DFT results

With LAK with a full core hole on r²SCAN geometries, we obtain for an O atom (neighbours Ga at 1.81 Å (which has 4 O), Zn at 1.93 Å (4 O), Zn at 2.00 Å (4 O)) in InGaZnO4 in the amorphous phase (defect-free, melt-quenched sample 7, broadened by 1 eV, energy scale aligned to the experimental peak of ZnO) (remark: not checked against measurements; a learned potential made the glass) an O K-edge XAS peak cross-section (1st of 2 peaks) of 1.18 Mb and an O K-edge XANES peak height (absolute cross section, 2nd of 2 peaks) of 0.40 Mb.